Computed values

When B on Si's site next to interstitial H in alpha-quartz SiO2 (space group P3221) (charge -1, spin 1/2, about C1 symmetry, nucleus: B with 4 O at 1.46 to 1.47 Å, part of the defect, 2.69 Å from the atom with the most spin) is calculated with r2SCAN on HSE06 geometries (remark: this charge is never the stable one), the boron-11 quadrupole coupling constant (QCC) is 0.15 MHz and the local spin population from Voronoi analysis is 0.000 electrons.